DFT results

r²SCAN+rVV10 gives one triplet O2 molecule in amorphous GeSe2 (at one cell's bottleneck, centred 2.12 Å from the nearest atom of the undisturbed glass, closest contact O to Se 2.76 Å) (remark: a learned potential made the glass; the search can miss sites where the gas takes an electron or reacts; the top is approximate, as no saddle converged) a hopping distance for the barrier crossing of 2.3 Å, a largest net host-atom displacement for the hop across the barrier of 0.8 Å, a single-hop migration barrier from the shallower site (coarser settings) of 0.02 eV and a diffusion barrier of that individual hop from its more stable site, with coarser settings of 0.07 eV.
r²SCAN+rVV10 gives one Kr atom in OSG network (SiCOH) of composition Si₂₂C₂₂O₃₃H₆₆ with as many CH3 groups as silicon atoms (bottleneck of one cell, d(center–nearest atom) = 1.75 Å in the unperturbed host, guest–host d_min = 2.79 Å for Kr···H) (remark: the glass is a bond-switching model; the barrier is only a lower bound for its path; one of the path's saddles is unconfirmed, so the barrier may be too low) a hopping distance for the barrier crossing of 3.3 Å, a largest net host-atom displacement for the hop across the barrier of 1.0 Å, a single-hop migration barrier from the shallower site (coarser settings) of 0.00 eV and a diffusion barrier of that individual hop from its more stable site, with coarser settings of 0.24 eV.
r²SCAN+rVV10 gives one H2O molecule in a-MgSiO₃ (at one cell's bottleneck, in a ring of 2 Mg, 5 Si and 7 O atoms, centred 1.75 Å from the nearest atom of the undisturbed glass, closest contact H to O 1.85 Å) (remark: a learned potential made the glass; for the intact gas, which may also react with the glass; one of the path's saddles is unconfirmed, so the barrier may be too low; a lower path may be missing) a hopping distance for the barrier crossing of 2.1 Å, a largest net host-atom displacement for the hop across the barrier of 0.3 Å, a single-hop migration barrier from the shallower site (coarser settings) of 0.33 eV and a diffusion barrier of that individual hop from its more stable site, with coarser settings of 1.00 eV.
r²SCAN+rVV10 gives one Ar atom in amorphous SnO2 (at one cell's bottleneck, in a ring of 5 Sn and 5 O atoms, centred 1.63 Å from the nearest atom of the undisturbed glass, closest contact Ar to O 2.40 Å) (remark: a learned potential made the glass; bonds of the glass change) a hopping distance for the barrier crossing of 5.7 Å, a largest net host-atom displacement for the hop across the barrier of 1.2 Å, a single-hop migration barrier from the shallower site (coarser settings) of 0.90 eV and a diffusion barrier of that individual hop from its more stable site, with coarser settings of 3.29 eV.